Computed values

Si(100)(2×1)-F, one F atop each dimer atom, etch step (*Si)2(*SiF)GeF + HF(g) → (*Si)(*SiF)GeF2 + *SiH (HF breaking the Ge-Si back bond; Ge in place of the reacting Si atom), 1.18 nm² cell by transition-state theory on ωB97M-V//r2SCAN+rVV10 with a CCSD(T) cluster correction (remark: r2SCAN+rVV10 missed its lab check on barriers) -> log10 r (r in s⁻¹ per free site) from the gas phase at 1 Torr, 25 °C -24.4, log10 r (r in s⁻¹ per free site) from the gas phase at 1 Torr, 250 °C -12.7, log10 r (r in s⁻¹ per free site) from the gas phase at 1 Torr, 600 °C -6.3, log10 of the kinetic constant in s⁻¹ for the adsorbed molecule passing over the barrier at 25 °C -22.3, log10 of the kinetic constant in s⁻¹ for the adsorbed molecule passing over the barrier at 250 °C -7.2, log10 of the kinetic constant in s⁻¹ for the adsorbed molecule passing over the barrier at 600 °C 0.8
clean Ge(001)-(2×1), reaction Si3H8(g) → SiH(SiH3)2* + H* (dissociative adsorption) at neighbouring atoms of two dimers in one row (bare Ge and bare Ge), 2.56 nm² cell by transition-state theory on RPBE//r2SCAN+rVV10 (remark: r2SCAN+rVV10 missed its lab check on barriers) -> log10 r (r in s⁻¹ per free site), from the gas phase at 1 Torr and 300 °C -6.3, log10 r (r in s⁻¹ per free site), from the gas phase at 1 Torr and 400 °C -5.3, log10 r (r in s⁻¹ per free site), from the gas phase at 1 Torr and 500 °C -4.6
F-terminated α-cristobalite SiO2(101) (4.9 F nm⁻²), etch step (*O)SiF3 + H2O(g) → *OH + SiF3(OH)(g) (H2O breaking the last Si-O back bond; once the site has reacted with 2 HF), 1.63 nm² cell by transition-state theory on RPBE//r2SCAN+rVV10 (remark: r2SCAN+rVV10 missed its lab check on barriers) -> log₁₀ of the barrier-crossing rate (s⁻¹ per free site) from the gas phase at 25 °C and 1 Torr -18.2, log₁₀ of the barrier-crossing rate (s⁻¹ per free site) from the gas phase at 250 °C and 1 Torr -9.6, log₁₀ of the barrier-crossing rate (s⁻¹ per free site) from the gas phase at 600 °C and 1 Torr -4.9
H-terminated Si0.5Ge0.5(100)-(2×1) surface with one H per dimer atom, etch step (*Si)2(*SiH)GeH + H2O(g) → (*Si)2GeH(OH) + *SiH2 (H2O breaking the Ge-Si dimer bond), at a site where one Ge atom starts bonded to H at 1.54, Si at 2.40, Si at 2.41, Si at 2.44 Å, 1.22 nm² cell by transition-state theory on rev-vdW-DF2//r2SCAN+rVV10 (remark: r2SCAN+rVV10 missed its lab check on barriers; one random arrangement of the alloy) -> log10 r (r in s⁻¹ per free site) from the gas phase at 1 Torr, 25 °C -18.0, log10 r (r in s⁻¹ per free site) from the gas phase at 1 Torr, 250 °C -9.0, log10 r (r in s⁻¹ per free site) from the gas phase at 1 Torr, 600 °C -4.1, log10 of the kinetic constant in s⁻¹ for the adsorbed molecule passing over the barrier at 25 °C -11.8, log10 of the kinetic constant in s⁻¹ for the adsorbed molecule passing over the barrier at 250 °C -1.6
F-terminated m-HfO2(-111) (18.3 F nm⁻²), ligand transfer F* + AlCl(CH3)2 → CH3* + AlFCl(CH3), which hands CH3 to a top Hf atom (originally bonded to 5 F and 3 O; already with 2 CH3 in place of as many F), 1.31 nm² cell by transition-state theory on r2SCAN+rVV10 (remark: this method missed its lab check on barriers; a higher saddle may lie on the way; a surface atom is also pulled from its site; the barrier may be largely the molecule's release from another site; the products lie above the transition state; the starting surface has a lower form; the surface is metastable, as it has a lower form) -> log10 r (r in s⁻¹ per free site) from the gas phase at 1 Torr, 250 °C -2.2, log10 r (r in s⁻¹ per free site) from the gas phase at 1 Torr, 350 °C -2.0, log10 of the kinetic constant in s⁻¹ for the adsorbed molecule passing over the barrier at 150 °C -5.6, log10 of the kinetic constant in s⁻¹ for the adsorbed molecule passing over the barrier at 250 °C -2.2, log10 of the kinetic constant in s⁻¹ for the adsorbed molecule passing over the barrier at 350 °C 0.1
NH2/NH-terminated β-Si3N4(0001) (6.0 NH2/nm², 6.0 NH/nm²), etch step (*N)2(*NH)SiH + H2O(g) → (*N)2(*NH)Si(OH) + H2(g) (H2O replacing H), 1.50 nm² cell by transition-state theory on RPBE//r2SCAN+rVV10 (remark: r2SCAN+rVV10 missed its lab check on barriers) -> log₁₀ of the barrier-crossing rate (s⁻¹ per free site) from the gas phase at 25 °C and 1 Torr -31.1, log₁₀ of the barrier-crossing rate (s⁻¹ per free site) from the gas phase at 250 °C and 1 Torr -16.8, log₁₀ of the barrier-crossing rate (s⁻¹ per free site) from the gas phase at 600 °C and 1 Torr -9.0